Computed values

Crystal & Space group & Case & Method & Remark & Result & experiment \\
\hline
Ti$_{3}$ZrS$_{4}$O$_{4}$ & Cm, No. 8 & - & PBEsol & doubtful & hole conductivity effective mass (directional harmonic mean) 2.314 m_e & - \\
In$_{2}$Sb$_{6}$Se$_{6}$TeS$_{5}$ & - & isolated sheet & LAK & doubtful & ionisation energy 5.4 eV & - \\
TiZrTe$_{3}$Se & - & isolated sheet & PBEsol & - & work function 5.0 eV & - \\
TaMo2CrN4 & P3m1 & neutral Ta-on-Cr antisite, 32-atom cell & rev-vdW-DF2 & doubtful: a missing or small moment may come from starting with too little spin, or none & DOS within ~0.4 eV of E$_{F}$ 0.368 states/eV per atom & - \\
AgIrRu$_{2}$ & Pmmm, No. 47 & - & PBE & - & length of lattice vector a 2.715 angstrom; b 3.899 angstrom; lattice parameter c 5.642 angstrom & - \\
β-TaNO & - & (001) surface plane, 5.2 Å film & PBE0@PBE & - & computed band gap 3.8 eV & bulk TaNO (P21/c): band gap = 2.5 eV \\
PtNiSi2 & Pmc21 & - & LDA & - & length of lattice vector a 3.420 angstrom; b 5.736 angstrom; lattice parameter c 5.325 angstrom; ρ$_{calc}$ 9.856 g/cm3; average nearest-neighbor distance 2.298 angstrom; separation of the closest pair of atoms 2.275 angstrom & - \\
Y2Ni2SiTe & R3m & (11-20) surface, 8.6 Å film & HSE06 & - & computed smallest direct gap 0.536 eV & - \\
SnHfO$_{4}$ & P2$_{1}$/c, No. 14 & - & PBEsol & - & computed smallest direct gap 2.310 eV & - \\
GaIn$_{3}$N$_{4}$ & Cm, No. 8 & (010) surface plane, 8.6 Å film & PBEsol & - & CBM depth below vacuum 4.9 eV & - \\
GaInNSb & R3m, No. 160 & - & PET-OMat-S (machine-learned potential) & - & C$_{44}$ 19.96 GPa; Poisson's ratio (Voigt–Reuss–Hill average) 0.341; polycrystalline P-wave velocity 3.841 km s⁻¹; aggregate shear-wave velocity V$_{S}$ 1.886 km s⁻¹; Debye temperature (elastic) 223.7 K & - \\
Fe3Co2 & R-3m & (0001) surface, 4.1 Å film & r²SCAN & doubtful & DOS within ~0.2 eV of E$_{F}$ 0.541 states/eV per atom; spin polarisation of the electronic states near the Fermi level -66.66 % & - \\
Ga$_{12}$SbTe$_{8}$Se$_{3}$ & P3, No. 143 & far pair & r²SCAN+D3(BJ) & doubtful & total spin moment m$_{s}$ of the cell 0.250 Bohr magnetons; largest atomic spin magnetic moment 0.025 Bohr magnetons; E(pair) − E(isolated defects) 0.035 eV & - \\
TiHfAs$_{2}$Br$_{2}$ & Pm, No. 6 & - & MACE-MPA-0+D3(BJ) (machine-learned potential) & - & bulk modulus B$_{0}$ 31 GPa & - \\
Zr$_{3}$HfO$_{8}$ & I$\bar{4}$2m, No. 121 & - & HSE06@PBE & - & computed largest spacing between adjacent energy levels near the Fermi level 6.157 eV; computed highest occupied to lowest unoccupied eigenvalue gap 6.157 eV & - \\
MgGaInO$_{4}$ & R3m, No. 160 & neutral $\mathrm{In_{Ga}}$ defect, 28-atom cell, from the pure elements & PBE & doubtful: it includes the strain energy of another functional's geometry & formation energy E$_{f}$ 1.7 eV & - \\